Simulation summary

the barium scandium silver selenide BaScAgSe3 (P21/m) ((001) plane strained biaxially by +1.6%) was studied in LDA, where its calculated minimum direct band gap equals 0.777 eV.